Simulation summary

Within r2SCAN on HSE06 geometries, Sn on Si's site next to interstitial Cu in diamond cubic Si [Fd-3m] (charge 0, spin 1/2, about C2v symmetry, nucleus: Si with 4 Si at 2.36 to 2.38 Å and 1 Cu at 2.77 Å, 2.77 Å from the atom with the most spin) (remark: probably depends on the cell's size; the isotropic part lacks core polarization) is found to have an isotropic ²⁹Si hyperfine coupling a of -26.5 MHz and an axial ²⁹Si hyperfine coupling b (A∥ = a + 2b) of -0.41 MHz.
Within PBEsol on HSE06 geometries, Mg incorporated on the Si sublattice (MgSi) in β-SiC (3C polytype, charge +1, spin 3/2, about Td symmetry, nucleus: Si with 4 C at 1.88 to 1.89 Å, 3.58 Å from the atom with the most spin, mean of 6 alike) (remark: the isotropic part lacks core polarization) is found to have an isotropic ²⁹Si hyperfine coupling a of 0.58 MHz and an axial ²⁹Si hyperfine coupling b (A∥ = a + 2b) of -0.09 MHz.